DFT results

| Formula | Case | Functional | Remark | Energy relative to the mean of the two neighbouring charge states (positive if this form is never stable) [eV] |
|---|---|---|---|---|
| a-InGaZnO4 (cooling rate 270 K/ps) | O vacancy holding one H (charge 0; as H on metal; the missing O was bonded to 1 In, 1 Ga and 2 Zn; nearest metals Ga at 1.8 Å, Zn at 2.1 Å, In at 2.4 Å, Zn at 2.6 Å and Ga at 2.6 Å) | HSE06 | not checked against measurements; a learned potential made the glass | 0.83 |